DFT results

compound	system	theory	remark	result
nitrogen incorporated in place of oxygen in an amorphous In-Ga-O network (In-to-Ga ratio of 1 to 5)	at an O site originally bonded to Ga at 1.83 Å, Ga at 1.95 Å, Ga at 1.95 Å, Fermi level at the conduction band minimum, against ½N2 and ½O2	HSE	a learned potential made the glass; not checked against measurements, and a related check on crystals missed; one site in one model	energy of formation for charge state +1 5.61 eV; energy of formation for charge state -1 4.06 eV
Ti(N(CH3)2) adsorbed on Al-terminated Al3Ti(110)	-	r2SCAN+rVV10//rev-vdW-DF2	the same calculation in rev-vdW-DF2 missed its lab check; the program warned about an electronic state	energy of formation from Ti(s), CH$_{4}$(g), NH$_{3}$(g) and H$_{2}$(g) 1.06 eV
N-precovered (7.3 atoms/nm²) Si termination of tetragonal MoSi$_{2}$(112) with one H adatom added	1.24 nm² cell	optB88-vdW//rev-vdW-DF2	the same calculation in rev-vdW-DF2 missed its lab check on clean surfaces; the surface itself rearranges; the layer has a lower arrangement that the search missed; may include a further rebuilding of the surface	formation energy referenced to gas-phase H$_{2}$ -0.57 eV; ΔE$_{ads}$ relative to the clean surface (positive = weaker adsorption) -0.03 eV
Ir(111) with adsorbed CH$_{3}$CH$_{2}$CHC	-	optB88-vdW//rev-vdW-DF2	the same calculation in rev-vdW-DF2 missed its lab check	formation energy w.r.t. CH$_{4}$(g) + H$_{2}$(g) 2.32 eV
nitrogen incorporated in place of oxygen in an amorphous In-Zn-O network (In-to-Zn ratio of 5 to 1)	at an O site originally bonded to In at 2.04 Å, In at 2.11 Å, In at 2.15 Å, Fermi level at the conduction band minimum, against ½N2 and ½O2	DD-PBE0	a learned potential made the glass; not checked against measurements, and a related check on crystals missed; a single hole may be bound too weakly; one site in one model	energy of formation for charge state 0 4.54 eV
Al(CH$_{3}$)$_{3}$I adsorbate on the aluminum-terminated (001) face of θ-CuAl$_{2}$	-	rev-vdW-DF2	this method missed its lab check; some starts fell apart, so it may be short-lived	energy of formation from Al(s), CH$_{4}$(g), HI(g) and H$_{2}$(g) -0.46 eV
Al(CH$_{3}$CH(CH$_{2}$)CH$_{3}$)3F/Al$_{3}$Ta(110) (Al-terminated)	-	rev-vdW-DF2	this method missed its lab check	energy of formation from Al(s), CH$_{4}$(g), HF(g) and H$_{2}$(g) 4.34 eV
Ni(CH$_{3}$CH(CH$_{3}$)NCHCHNC(CH$_{3}$)CH$_{3}$) adsorbed on Ni/Si-terminated NiSi(111)	-	rev-vdW-DF2	this method missed its lab check	energy of formation from Ni(s), CH$_{4}$(g), NH$_{3}$(g) and H$_{2}$(g) 5.37 eV
Ru(10$\bar{1}$1) with adsorbed CH$_{2}$C(C)O	-	RPBE//rev-vdW-DF2	the same calculation in rev-vdW-DF2 missed its lab check	formation energy referenced to gas-phase CH$_{4}$, H$_{2}$O and H$_{2}$ 4.03 eV
interstitial H atom near the interface of SiO$_{2}$ with GaN(1$\bar{1}$00)	5.7 Å into the GaN from interface 1, bonded to 1 Ga + 1 N at charge +1, bonded to 3 Ga at charge -1, Fermi level at the VBM of GaN, against H2 molecules	r²SCAN	one site in one model; the H stays a proton, with its electrons on the stack's own atoms; not checked against measurements	formation energy for a defect charge of 0 2.62 eV
C vacancy near the interface of SiO2 on 4H-SiC(1-100)	5.6 Å into the 4H-SiC from interface 1, at a site bonded to 4 Si, Fermi level at the VBM of 4H-SiC, against graphite	r²SCAN	one site in one model; not checked against measurements	formation energy for a defect charge of +2 2.29 eV; formation energy for a defect charge of +1 3.38 eV; formation energy for a defect charge of 0 4.78 eV; formation energy for a defect charge of -1 6.98 eV
atomic H adsorbed on Rh(111) precovered with 9.9 Si per nm²	1.01 nm² cell	rev-vdW-DF2	this method missed its lab check on clean surfaces	formation energy referenced to gas-phase H$_{2}$ -0.48 eV; ΔE$_{ads}$ relative to the clean surface (positive = weaker adsorption) 0.04 eV